compound, symmetry, system, method, remark, result
amorphous Ga-Zn oxide (Ga:Zn = 1:5), -, "Zn atom (with a share of the trapped electrons; neighbours O at 1.98, 2.07 and 2.09 Å; nearest metal Zn at 2.54 Å; 1.74 Å from the defect) at an O vacancy (charge 0; the missing O was bonded to 4 Zn; nearest metals Zn at 1.3 Å, Zn at 1.7 Å, Zn at 1.8 Å, Zn at 2.9 Å and Zn at 3.5 Å)", HSE06 on r2SCAN geometries, such values missed their lab check; a learned potential made the glass, quadrupole coupling C_Q of ⁶⁷Zn 15.9 MHz; field-gradient asymmetry η 0.75
amorphous In-Ga-Zn oxide (In:Ga:Zn = 3:2:1), -, "O atom (bonded to 1 In, 1 Ga and 1 Zn; 2.86 Å from the defect) at an O vacancy (charge +2; the missing O was bonded to 2 In, 1 Ga and 1 Zn; nearest metals In at 2.4 Å, In at 2.5 Å, Ga at 2.6 Å, Zn at 2.9 Å and Zn at 3.0 Å)", r²SCAN, "not checked against measurements; a learned potential made the glass; without the cell's charged background, about 0.2 eV higher per unit of positive charge; with the core hole its sign may differ", initial-state O 1s binding-energy shift (relative to its element's mean in the defect-free film) 0.18 eV; initial-state O 1s binding-energy shift (relative to the same atom without the defect) 0.11 eV
C, Fd-3m, "Ru on C's site, charge -1, spin 1/2, about C3v symmetry, nucleus: Ru with 12 C at 1.81 to 2.58 Å, part of the defect and with the most spin", DD-PBE0 on HSE06 geometries, -, net spin on the atom (in its Voronoi cell) 0.301 electrons
Si(001)–Al2O3 interface, -, "O vacancy (charge 0; 4.3 Å into the amorphous Al2O3 from the interface; nearest its centre are Al at 1.5 Å, Al at 1.6 Å and Al at 1.8 Å) in a stack", PBEsol on HSE06 geometries, atoms' shifts narrowly missed their lab check; one small model of the interface, "initial-state O 1s binding-energy shift caused by the defect (one atom 3.3 Å from the defect's centre, the higher in value of 2 sorts there) 0.04 eV; initial-state Al 2p binding-energy shift caused by the defect (one atom 3.4 Å from the defect's centre) 0.11 eV"
N-terminated rock-salt TaN(111) / Si-terminated fluorite CoSi2(111) junction, -, "stacking from bottom to top, 13:9 coincidence cell, strain ≤ 0.3%, close-packed rows rotated by 14° from one crystal to the next", r²SCAN, this method missed its lab check; an idealized interface; a layer is distorted or partly rebuilt; counted to the lower form of the bare face, work of adhesion (between the lower TaN and the upper CoSi2) 1.11 J/m²
bulk LiF, Fm-3m, etch reaction LiF(s) + PEt3(g) → LiF(PEt3)(g), r2SCAN+rVV10, -, overall reaction energy per atom removed 2.22 eV
bare Rh(111), -, "band of the umbrella of CH3 bonded to N (2 modes per cell) at the reacting site before the step NMe2* + H* → HNMe2 (earlier: HNMe2 dissociates at a bond to H), 1.0 nm² cell", GGA-PBEsol, such values missed their lab check in r2SCAN+rVV10, harmonic wavenumber (intensity-weighted mean) 1376 cm-1
wurtzite AlN, P63mc, "B on Al's site next to Y on Al's site, charge -1, Cs symmetry, local vibrational mode: the highest of 3, mainly a stretch of N-B", r²SCAN, -, harmonic wavenumber 959 cm-1; harmonic wavenumber (¹⁰B in place of ¹¹B at the defect's B) 987 cm-1; harmonic wavenumber (¹⁵N in place of ¹⁴N at an N 1.52 Å from the defect's B) 952 cm-1
zirconium disilicide, Cmcm, "Cd diffusing interstitially, c < a < b setting", RPBE on r2SCAN geometries, not checked against measurements, migration barrier (along [001]) 1.02 eV; migration barrier (within the (010) plane) 1.06 eV; upper bound on the migration barrier (in all three dimensions) 3.14 eV; solution energy at the highest saddle (against bulk Cd) 4.85 eV
a-In–Ga–Zn–O with cation ratio In:Ga:Zn = 2:1:3, -, "O atom (bonded to 1 In and 3 Zn; 2.81 Å from the defect) at interstitial H (charge -1; as H on metal; nearest metals Zn at 1.6 Å, Zn at 1.7 Å, Ga at 2.5 Å, Zn at 2.5 Å and Ga at 3.0 Å)", HSE06 on r2SCAN geometries, such values missed their lab check; a learned potential made the glass; usually not the lowest form at this charge, quadrupole coupling C_Q of ¹⁷O -3.24 MHz
oxygen-vacancy–hydrogen complex near the amorphous SiO2/amorphous InGaZnO4 interface (model no. 2), -, "a-SiO2 side of interface 1, d = 1.7 Å", r²SCAN, one site in one model; includes a wider rearrangement of the stack; the passivant doesn't stay bonded at the defect; an unsure charge correction; its depth differs with its charge; not checked against measurements, binding energy (positive if bound) relative to interstitial H 5.0 Å into the amorphous SiO2 (Fermi level at the VBM of amorphous InGaZnO4) 1.48 eV
zincite (zinc(II) oxide), -, "Ag-on-Zn substitution paired with a Li-on-Zn substitution (Ag_Zn–Li_Zn), charge 0, spin 1, about Cs symmetry, nucleus: O with 3 Zn at 1.95 to 1.99 Å and 1 Ag at 2.12 Å, 2.12 Å from the atom with the most spin, mean of 2 alike", PBEsol on HSE06 geometries, -, isotropic ¹⁷O hyperfine coupling a -5.71 MHz; axial ¹⁷O hyperfine coupling b (A∥ = a + 2b) -7.79 MHz; quadrupole coupling eQVzz/h of ¹⁷O -1.16 MHz; net spin on the atom (in its Voronoi cell) 0.147 electrons
ordered Hf0.5Zr0.5O2, Pc, "Au-on-Hf substitution (Au_Hf), total magnetization (μB): 1 for q = -4, 0 for q = -5, metastable minimum for q = -4", HSE06 + one-dimensional multiphonon theory, "one charge is never the lowest (negative U); it has rearranged away from the named sites; an unsure charge correction; the repulsion is overstated; such values missed their lab check badly, and real capture can be far faster", direct multiphonon capture cross-section at 300 K (electron capture at charge -4) 1.3e-23 cm²; direct multiphonon capture cross-section at 450 K (electron capture at charge -4) 2.5e-22 cm²; direct multiphonon capture coefficient at 300 K (electron capture at charge -4) 1.1e-16 cm³/s; activation energy of the capture cross-section near 300 K (electron capture at charge -4) 0.20 eV
the reaction HCOOH* → CHOH* + O* on Ru(0001) precovered with 1.9 (MeCp) per nm², -, 1.59 nm² cell, RPBE//rev-vdW-DF2, the clean surface's cell may differ in width, "energy of the transition state less that on the clean surface, both relative to the gas 0.21 eV"
monoclinic zirconium oxide, -, "Ga-on-Zr substitution paired with a Ti-on-Zr substitution (Ga_Zr–Ti_Zr), charge -1, atom: Ti with 7 O at 1.88 to 2.40 Å, part of the defect", r²SCAN, -, Bader charge of Ti (ground state) 2.32 e
a Se vacancy with added F near the interface of amorphous Al2O3 on monolayer WSe2, -, 1.6 Å into the monolayer WSe2 from interface 1, HSE06+D3(BJ), one site in one model, "net spin moment (charge state 0) 1 μB; length of the F atom's shortest bond, to W (charge state 0) 2.147 Å; intrinsic atomic orbital (IAO) charge of the F atom (charge state 0) -0.51 e; largest Hirshfeld spin of one atom, on W (charge state 0) 0.77 μB"
clean β-Ga2O3(010) surface, -, "band of the rock of CH3 bonded to N (the 3rd highest in wavenumber of 3 such; 2 modes per cell) at the reacting site after the step SiMe3(NMe2) → SiMe3* + NMe2*, A_cell = 1.4 nm²", r2SCAN+rVV10, the product may have lower forms, share of the named motion in the band 76 %
Ga on Mo's site in free-standing monolayer 2H-MoTe2, -, -, HSE06, -, highest stable charge 1 e; lowest stable charge -2 e
clean Al(100) surface after uptake of 9.4 I atoms/nm², -, "removal of one surface atom as AlI(g), A = 1.27 nm² per surface cell", RPBE//r2SCAN+rVV10, "not checked against measurements; a rebuilt layer, which a real surface needn't reach; an upper bound", "removal energy (at the easiest site found, with any ligands taken from the surface) 1.33 eV"
bare α-Al2O3(0001), -, "gain peak (mostly the antisymmetric deformation of CH3 bonded to N; the higher in wavenumber of 2 such) in the infrared difference spectrum (after less before, reacting groups only, field normal to the surface, 20 cm-1 line width) of the step SiMe2(NMe2)2 → SiMe2(NMe2)* + NMe2*, 1.4 nm² cell", r2SCAN+rVV10, "not checked against measurements; other bonds also changed, which the equation doesn't show; the product may have lower forms", "infrared intensity gained (per cell, as that of one line of the same height) 18 km/mol"
amorphous Ga-Zn oxide (Ga:Zn = 1:1), -, "Zn atom (neighbours O at 1.95, 1.99, 2.00 and 2.24 Å; nearest metal Zn at 2.76 Å; 3.96 Å from the defect) at an O vacancy (charge +2; the missing O was bonded to 2 Ga and 2 Zn; nearest metals Ga at 1.9 Å, Zn at 2.2 Å, Zn at 2.3 Å, Ga at 3.3 Å and Zn at 3.6 Å)", LAK on r2SCAN geometries, "such values missed their lab check; a learned potential made the glass; includes a lasting rearrangement of the glass; the sign means little, as η is near 1", quadrupole coupling C_Q of ⁶⁷Zn 24.4 MHz; field-gradient asymmetry η 0.85
monoclinic HfO2(010) sandwiched between Mo(110) electrodes with 5.6 additional O atoms/nm², -, O atom (bonded to 1 Hf at 2.10 Å and 3 Mo at 2.11 to 2.29 Å; 2.2 Å from the defect's centre; 1.5 Å into the monoclinic HfO2(010) from the electrode's outer plane) at an O vacancy (1.7 Å into the monoclinic HfO2(010) from the electrode's outer plane) in a stack, LAK ΔSCF on r2SCAN geometries, atoms' shifts narrowly missed their lab check; one small model of the interface; the shift's zero is unsure by a few tenths of an eV, core-level O 1s binding-energy shift (relative to the mean line 3 to 5.5 Å from the metal in the monoclinic HfO2(010) without the defect) -0.40 eV
gaseous SnHI2, -, name: hydridodiiodotin, binary-encounter-Bethe (BEB) theory on G0W0 levels//ωB97X-D3(BJ), not checked against measurements, electron energy at the peak of the ionization cross section 51 eV
amorphous La2Si2O7, -, "reaction Si-O + HCl → Si-Cl + H-O of one molecule with one Si-O bond, at one 1.66 Å bond picked as typical, with the attacked Si bonded to 4 O, and the leaving O to 2 Si at an angle of 118° to the bond", r2SCAN+rVV10, this method missed its lab check on reaction energies; a learned potential made the glass; other bonds change too; the search is unsure in glasses with a metal; the molecule splits at another bond first, "free energy of reaction (each gas at 1 bar, 25 °C) 1.87 eV; free energy of reaction (each gas at 1 bar, 400 °C) 2.48 eV; free energy of reaction (each gas at 1 bar, 900 °C) 3.27 eV"